- Au1 Ge2 Pd1 Sr1 (F222): SCAN (remark: doubtful: it includes the strain energy of another functional's geometry) energy of mixing ΔE$_{mix}$ (reference states: SrPd$_{2}$Ge$_{2}$ and SrAu$_{2}$Ge$_{2}$, both in space group I4/mmm) 0.110 meV per atom
- Au1 Ge4 Pd3 Sr2 (C222): SCAN (remark: doubtful: it includes the strain energy of another functional's geometry) energy of mixing ΔE$_{mix}$ (reference states: SrPd$_{2}$Ge$_{2}$ and SrAu$_{2}$Ge$_{2}$, both in space group I4/mmm) -2.986 meV per atom